Calculated properties

- ordered Mg₀.₂Zn₀.₈S₀.₈Te₀.₂ in I-4m2, No. 119, lattice fixed to that of MgCd₄S₄Te: MS2 calculated bandgap 1.01 eV
- Br5 Lu2 in P2₁/m, No. 11, +3% strain applied along the [010] axis: HSE06+D3(BJ) calculated bandgap 0.00 eV
- Si4 Ta3 V2 in P2₁/c, No. 14: HSE06 calculated bandgap 0.00 eV
- Ba1 La1 O6 Ti2 in P4/mmm, No. 123, at 20 GPa: PBEsol calculated bandgap 0.00 eV